DFT results

Task: estimate the DFT (PBE) result for Pa3Sb in Pm-3m.
Answer: volume per atom 24.4 Å³ per atom

Q: What does band alignment in G0W0 (on r2SCAN's bands) give for the (100) surface of defect chalcopyrite HgGa2Te4 in #82 (against: TiO2)?
A: The G₀W₀ VBO for holes coming from rutile TiO2 is -1.79 eV and the lowest carrier injection barrier from rutile-phase TiO2 in one-shot GW is -1.79 eV.